DFT results

Formula	System	Theory	Remark	Average bond length for the stretching mode [angstrom]	k_∥ (Cartesian, interatomic, along the bond) [eV/Å²]	Contrib. of named motion to band [%]
amorphous SiO2 with 4.1 OH per nm²	band of the symmetric C-H stretch of CH2 bonded to two C (mixed with the symmetric C-H stretch of CH3 bonded to C; one mode per cell) at the reacting site before the step O-H* + O-Si(nPr)Cl2* → (O)2Si(nPr)Cl* + HCl (earlier: Si(nPr)Cl3 binds at O-H and loses Cl as HCl), 1.5 nm² cell	r²SCAN+rVV10	one small patch, and a learned potential made the glass	1.096	28.8	67